Calculated properties

Q: What does DFT-r2SCAN give for nickel diffusion via vacancies in titanium disilicide [#63] (substituting for Si, with an Si vacancy partner, cell setting a < c < b) (remark: not checked against measurements)?
A: The solute–vacancy binding energy (positive = attractive) is -0.25 eV.

Q: What does rev-vdW-DF2 give for an ordered monolayer of the phosphonic acid C12H27O3P (R-PO(OH)2 → RPO3H* + ½ H2, R = dodecyl) on clean ZrN(100) (4.77 × 10¹⁴ molecules/cm², 1 per cell) (remark: this kind of calculation missed its lab check; such changes were mostly too negative)?
A: The change in work function after coating (Δφ) is 0.18 eV.

Q: What does rev-vdW-DF2 give for the cyclo-CCCHCHCCHCHCH adsorption structure on Rh(100) (remark: this method missed its lab check)?
A: The formation energy referenced to gas-phase CH4 and H2 is 8.05 eV.

Q: What does DFT-HSE06 give for the titanium interstitial in zinc blende gallium(III) arsenide [#216] (charge +1, spin 3/2, about Td symmetry, nucleus: Ti with 4 Ga at 2.63 Å and 6 As at 2.85 Å, part of the defect and with the most spin) (remark: not checked against measurements)?
A: The nuclear quadrupole coupling constant C_Q of ⁴⁷Ti is 0.00 MHz.

Q: What does LAK + defect scattering theory give for a hafnium vacancy next to the oxygen interstitial in hafnium disilicide [#63] (remark: not checked against measurements; another form may be the real one; another form has nearly the same energy)?
A: The direction-averaged residual resistivity per atomic percent in the dilute limit is 77.9 μΩ cm per at.%.

Task: estimate the DFT-r2SCAN result for an In atom (neighbours O at 2.07, 2.14, 2.14, 2.20, 2.23 and 2.62 Å; nearest metal Zn at 2.86 Å; 2.53 Å from the defect) at interstitial H (charge +1; as a hydroxyl; nearest metals Zn at 2.4 Å, In at 2.5 Å, Zn at 2.7 Å, In at 2.7 Å and Ga at 3.0 Å) in amorphous In-Ga-Zn oxide (In:Ga:Zn = 2:1:3) (remark: not checked against measurements; a learned potential made the glass; includes a lasting rearrangement of the glass; without the cell's charged background, about 0.2 eV higher per unit of positive charge; with the core hole its sign may differ).
Answer: initial-state chemical shift of the In 1s binding energy from its mean in the defect-free film 0.18 eV and change in the atom's initial-state In 1s binding energy on introducing the defect 0.23 eV

Q: What does HSE06 (relaxed in HSE06) give for an O vacancy holding one H in amorphous Ga-Sn oxide (Ga:Sn = 1:1) (mean over sites) (remark: a learned potential made the glass; not checked against measurements)?
A: The lowest E_b, metal-bound H → OH, single hop, charge +1 is 1.13 eV.

Task: estimate the r2SCAN+rVV10 result for an isolated Ir adatom on Ag(111) under 3% biaxial compressive strain (remark: functionals disagree on its spin).
Answer: minimum adatom–Ag distance at the TS of the lowest-barrier hop 2.60 angstrom, h_TS of the easiest hop (zero at the clean surface's outermost atom) 1.98 angstrom, Bader charge at the transition state for the most favourable hop -0.25 e and abs(m_s) of the adatom from Hirshfeld partitioning, saddle point of the lowest-barrier hop 1.59 μB

Q: What does optB88-vdW on rev-vdW-DF2 geometries give for an ordered monolayer of the phosphonic acid C2H7O3P (R-PO(OH)2 → RPO3H* + ½ H2, R = ethyl) on (111) face of bare platinum (5 × 10¹⁴ molecules/cm², 1 per cell) (remark: this kind of calculation missed its lab check; such changes were mostly too negative; noisy by about 0.05 eV; includes a rearrangement of the surface)?
A: The change in work function after coating (Δφ) is -2.35 eV.

Task: estimate the PBEsol on r2SCAN geometries result for sodium diffusion via vacancies in OsAl [#221] (substituting for Os, as a complex with a vacant Os site) (remark: not checked against measurements; an upper bound; activation energies built on it missed their lab check).
Answer: migration barrier in all three dimensions 3.06 eV and highest transition-state energy among the impurity hops, referenced to the ground-state impurity–vacancy complex 0.81 eV

Task: estimate the r2SCAN+rVV10 result for the band of the O-H stretch of hydrogen-bonded OH bonded to Mo and Si (one mode per cell) at the reacting site before the step O-H* + O-MoOCl3* → (O)2MoOCl2* + HCl (earlier: MoOCl4 binds at O-H and loses Cl as HCl) on amorphous SiO2 with 4.1 OH per nm² (1.5 nm² cell) (remark: such values missed their lab check in r2SCAN+rVV10; one small patch, and a learned potential made the glass; rough for a hydrogen-bonded group).
Answer: 0→1 transition wavenumber (Morse oscillator estimate) 3246 1/cm

Q: What does RPBE give for a zirconium vacancy next to the carbon interstitial in zirconium trialuminide [#139] (D0₂₃ structure) (remark: not checked against measurements)?
A: The defect formation energy relative to the lowest-energy C site at the Al-rich limit where a native defect becomes spontaneous is 0.00 eV, the defect formation energy relative to the lowest-energy C site at the Zr-rich limit where a native defect becomes spontaneous is 2.42 eV and the ΔE_f relative to the most stable C site (midpoint chemical potentials) is 1.20 eV.

Q: What does DFT-r2SCAN give for substitutional lanthanum on the aluminum site next to substitutional carbon on the aluminum site in α-aluminium oxide (charge +1, atom: Al with 6 O at 1.79 to 2.25 Å, 3.1 Å from the defect)?
A: The ground-state q_Bader(Al) is 2.50 e and the Δq_Bader(Al) relative to the pristine bulk is -0.01 e.

Q: What does RPBE//rev-vdW-DF2 give for the reaction CCCHCHO* → CCCHCO* + H* on Ir(100)?
A: The E_TS − E_IS, with the adsorbed reactant as initial state is 0.39 eV.

Q: What does DD-PBE0 on HSE06 geometries give for substitutional strontium on the zirconium site next to substitutional carbon on the oxygen site in monoclinic zirconium oxide (charge +1, spin 1/2, on the O site with 3 Zr at a mean 2.09 Å, about C1 symmetry, nucleus: Zr with 6 O at 2.00 to 2.30 Å and 1 C at 2.43 Å, 2.43 Å from the atom with the most spin) (remark: this charge is never the stable one; the isotropic part lacks core polarization)?
A: The ⁹¹Zr dipolar hyperfine term T (A∥ = a_iso + 2T) is -5.67 MHz.

Task: estimate the DFT-HSE06 result for substitutional fluorine on the oxygen site next to substitutional fluorine on the oxygen site in α-quartz germanium oxide [#152] (charge +1, spin 1/2, about C1 symmetry, nucleus: O with 2 Ge at 1.73 to 1.74 Å, 1.73 Å from the atom with the most spin) (remark: this charge is never the stable one).
Answer: atomic p spin population ρ_p (PAW sphere) 0.045 electrons

Q: What does optB88-vdW on rev-vdW-DF2 geometries give for an ordered monolayer of the sulfonic acid C6H6O3S (R-SO3H → RSO3* + H*, R = phenyl, H* on a surface anion) on clean rutile TiO2(110) (3.49 × 10¹⁴ molecules/cm², 2 per cell) (remark: not checked against measurements; sensitive to the slab's thickness)?
A: The per-molecule reaction energy ΔE_r (from the uncoated surface and gaseous reactant, ΔE_r < 0 favorable) is -2.44 eV.

Task: estimate the DFT-HSE06 result for Si migration by the interstitial mechanism in cubic BAs [F-43m] (path: the lowest for long-range travel, charge 0) (remark: not checked against measurements).
Answer: barrier height for migration 1.90 eV

Q: What does LAK with a full core hole on r2SCAN geometries give for an O atom (neighbours Ga at 1.79 Å (which has 4 O), Ga at 1.93 Å (5 O), In at 2.17 Å (6 O)) in amorphous In-Ga oxide (In:Ga = 1:5) (defect-free, quenched sample 3, rearranged to a lower form, 1 eV broadening, energy scale calibrated to ZnO's measured peak) (remark: not checked against measurements; a learned potential made the glass)?
A: The absolute height of the 1st of 3 peaks in the oxygen K-edge absorption spectrum is 1.22 Mb, the absolute height of the 2nd of 3 peaks in the oxygen K-edge absorption spectrum is 0.74 Mb and the oxygen K-edge X-ray absorption cross section at peak 3 of 3 is 0.66 Mb.

Task: estimate the DFT-r2SCAN result for an In atom (bonded to 6 O; 3.85 Å from the defect) at an O vacancy with one H 2.3 Å away (charge -1; as H on metal; the missing O was bonded to 4 In; the metals nearest to the vacant site are Ga at 1.6 Å, In at 2.2 Å, In at 2.3 Å, In at 2.6 Å and In at 3.7 Å) in amorphous In-Ga oxide (In:Ga = 3:1) (remark: such values missed their lab check, which had only other elements; a learned potential made the glass; it may ionize in a larger cell; metals trap two of the electrons, and in HSE06 such forms are almost never as stable as charge +1).
Answer: C_Q (e²qQ/h) of ¹¹⁵In -211 MHz and electric-field-gradient (EFG) asymmetry η 0.52

Q: What does ωB97M-V/SMD//B3LYP-D4 give for the second intermediate in the aqueous cleavage of the Si-O bond of Si(CH3)2(OH)-OSiH3 (a cluster model of a low-k organosilicate) by HF with HCl (3 further explicit waters, etchant at 1 mol/L, its parts already together, associative path; at this point: adduct)?
A: The WBI(Si–O_leaving) is 0.53, the IAO charge on the central Si atom is 1.71 e, the q_IAO(leaving O) is -0.83 e and the WBI(Si–F, new bond) is 0.47.

Q: What does HSE06 ΔSCF give for a Hf atom (bonded to 6 O at 1.97 to 2.20 Å; 4.9 Å into the amorphous HfO2 from the SiO2/HfO2 interface nearest the channel's upper face) in a stack of HfO2/SiO2 on Si0.75Ge0.25(001) strained to Si (remark: atoms' shifts narrowly missed their lab check; one small model of the interface; the alloy is an ordered stand-in; a final state kept from drawing electrons into an empty level; the frozen core made Hf's shifts 21% too large in test molecules)?
A: The Hf 4f core-electron binding energy shift (ΔCEBE), with the a-HfO2 interior average set to zero is 0.07 eV.

Task: estimate the LAK on r2SCAN geometries result for a Zn atom (bonded to 5 O at 1.97 to 2.20 Å) in amorphous multicomponent oxide with In, Ga and Zn cations in a mole ratio of 5:1:6 (defect-free, melt-quenched sample 5) (remark: such values missed their lab check; a learned potential made the glass).
Answer: ⁶⁷Zn quadrupole coupling C_Q (eQV_zz/h) 7.3 MHz

Task: estimate the LAK on r2SCAN geometries result for an O atom (bonded to 1 In, 1 Ga and 1 Zn; 2.60 Å from the defect) at an O vacancy (charge +2; the missing O was bonded to 1 In and 3 Zn; nearest metals Zn at 1.8 Å, Zn at 2.0 Å, Zn at 2.2 Å, In at 2.4 Å and Ga at 3.5 Å) in amorphous multicomponent oxide with In, Ga and Zn cations in a mole ratio of 1:1:4 (remark: such values missed their lab check; a learned potential made the glass).
Answer: C_Q(¹⁷O) 4.58 MHz

Task: estimate the PBE0-D3(BJ) on r2SCAN+rVV10 geometries result for one Kr atom in Si22C22O33H66 model of organosilicate glass (SiCOH) with a methyl-to-silicon ratio of 1 (lowest-energy site in one cell, centered 2.64 Å from the nearest atom of the pristine glass, shortest contact Kr–H 2.80 Å) (remark: not checked against measurements; the glass is a bond-switching model).
Answer: solution energy E_sol (gas-phase reference, negative = bound) -0.19 eV

Task: estimate the DFT (LDA) result for titanium-doped tetragonal-phase Hf0.75Zr0.25O2 (P42/nmc), doping level 6.25% of cation sites (fully relaxed, single Hf23Zr7Ti2O64 SQS) (remark: the same calculation in r2SCAN+rVV10 missed its lab check; the cell is held, and may deform if free; linear only in small fields; the atoms moved further after the cell was relaxed, which leaves some stress).
Answer: ε_r^S (static, mean) 62.0, smallest principal component of the clamped static dielectric tensor 19.7, intermediate principal static dielectric constant (strain-clamped) 74.9 and largest principal static dielectric constant at fixed strain 91.3

Q: What does HSE06 on r2SCAN geometries give for substitutional Ta on the Si site at the Si-core 30° Shockley partial in the basal plane of carborundum [#186] (4H polytype, Burgers vector 1/3⟨1-100⟩, line along ⟨11-20⟩, glide plane (0001), core structure: glide set, with its core atoms paired along the line, one defect per 12.3 Å of line) (remark: the same calculation in r2SCAN missed its lab check in Si)?
A: The defect–dislocation binding energy at E_F = E_V + 0.72 eV, positive for attraction is 0.75 eV and the defect–dislocation binding energy at E_F = E_V + 2.96 eV, positive for attraction is 1.15 eV.

Q: What does HSE06 on r2SCAN+rVV10 geometries give for HfO2 in the tetragonal P42/nmc phase with 3.12% yttrium and 3.12% vanadium substitution on the cation sublattice (fully relaxed, single Hf30YVO64 SQS) (remark: not checked against measurements; the tetragonal cell is distorted, and is tetragonal only on average)?
A: The calculated energy band gap (counting any defect levels) is 3.88 eV.

Task: estimate the DD-r2SCAN result for substitutional sulfur on the oxygen site next to substitutional lutetium on the hafnium site in monoclinic hafnium dioxide [#14] (most stable configuration of each charge state) (remark: not checked against measurements).
Answer: lowest of the three principal elastic dipole components, charge -1, Fermi level pinned to the VBM (positive = lattice dilation) 1.0 eV, P_2 (principal elastic dipole components ordered P_1 ≤ P_2 ≤ P_3, positive = expansive), q = -1, E_F = E_VBM 15.7 eV and elastic dipole tensor, max. principal value (q = -1, E_F at VBM, > 0 for expansion) 29.5 eV

Q: What does DFT-HSE06 give for wurtzite GaN alloyed with Cr at 8.33% of the cation sites (fully relaxed, single Ga44Cr4N48 SQS) (remark: not checked against measurements)?
A: The cell length a is 3.193 angstrom and the lattice parameter c is 5.175 angstrom.

Q: What does rev-vdW-DF2 give for subsurface interstitial H under the Si-terminated PtSi(011) surface (axes b < a < c, the most weakly bound atom of an adsorbed layer of 10.1 H atoms/nm² (8 per cell), with the others left on the surface, most stable site up to 2.37 Å deep) (remark: this method missed its lab check on pure metals; reference state: metastable, as a structure with two adatoms bonded lies lower)?
A: The ΔE relative to on-surface H is 1.15 eV.

Task: estimate the optB86b-vdW on r2SCAN geometries result for dissolved Ga in ScAl [Pm-3m] (rich limits set by the pure elements or spontaneous vacancies, ignoring other compounds) (remark: the same calculation in r2SCAN missed its lab check; this route is in doubt).
Answer: activation energy for Sc-vacancy-mediated diffusion at equilibrium under Sc-rich conditions, referenced to the most stable site 4.35 eV, equilibrium activation energy for diffusion by the Al vacancy mechanism, relative to its most stable site (Sc-rich limit) 2.91 eV, equilibrium activation energy for diffusion by the Sc vacancy mechanism, relative to its most stable site (Al-rich limit) 1.50 eV and activation energy for Al-vacancy-mediated diffusion at equilibrium under Al-rich conditions, referenced to the most stable site 3.86 eV